Computed values

Compound & Space group & System & Method & Remark & Result \\
\hline
near-interfacial oxygen vacancy in the HfSiO4/Si(001) system & - & 2.7 Å into the amorphous HfSiO4 from interface 1, the upper (001) face of Si against HfSiO4, at a site bonded to 2 Hf + 1 Si, Fermi level at the VBM of Si, against O2 molecules & HISS & one site in one model; includes a wider rearrangement of the stack; not checked against measurements & formation energy (charge +1) 6.03 eV \\
bare CoSi2(111), ending in a Si-Co-Si trilayer & - & ordered monolayer of the thiol C18H38S (R-SH → RS* + ½ H2, R = octadecyl), 4.1 molecules per nm², 2 per cell & r²SCAN+rVV10 on rev-vdW-DF2 geometries & this kind of calculation missed its lab check; such changes were mostly too negative & change in work function on coating -1.97 eV \\
amorphous Ga2O3 & - & O atom (bonded to 3 Ga; 3.19 Å from the defect) at an O vacancy holding one H (charge +1; as H on metal; the missing O was bonded to 3 Ga; nearest metals Ga at 1.8 Å, Ga at 2.2 Å, Ga at 2.3 Å, Ga at 3.1 Å and Ga at 3.6 Å) & HSE06 on r²SCAN geometries & such values missed their lab check; a learned potential made the glass & quadrupole coupling C_Q of ¹⁷O 3.88 MHz \\
HfSiO4 & I41/amd & interstitial Co & r²SCAN with HSE06 band edges & a lower state may be missing; less sure for a partly filled d or f shell; an unsure finite-size correction; the host's gap may be too narrow & transition level above valence band (+3/+2) 1.61 eV; transition level below conduction band (+3/+2) 5.63 eV \\